Calculated properties

r2SCAN predicts that an O atom (bonded to 2 In and 1 Zn; 2.55 Å from the defect) at an O vacancy holding two H (charge 0; as two H on metals; the missing O was bonded to 2 In and 2 Zn; nearest metals Zn at 1.8 Å, In at 2.2 Å, In at 2.4 Å, Zn at 2.6 Å and Ga at 3.3 Å) in amorphous In-Ga-Zn oxide (In:Ga:Zn = 1:1:2) (remark: not checked against measurements; a learned potential made the glass; with the core hole its sign may differ) has an initial-state O 1s binding-energy shift (relative to its element's mean in the defect-free film) of -0.30 eV and an initial-state O 1s binding-energy shift (relative to the same atom without the defect) of -0.03 eV. HSE06 predicts that interstitial O near the interface of amorphous ZrO2 on amorphous Al2O3 (0.2 Å into the amorphous Al2O3 from interface 2, bonded to 1 Al + 1 O + 2 Zr at charge 0, bonded to 1 Al + 2 Zr at charge -2, Fermi level at the VBM of amorphous ZrO2, against O2 molecules) (remark: one site in one model; not checked against measurements) has a formation energy (charge 0) of 0.74 eV and a formation energy (charge -1) of 3.16 eV.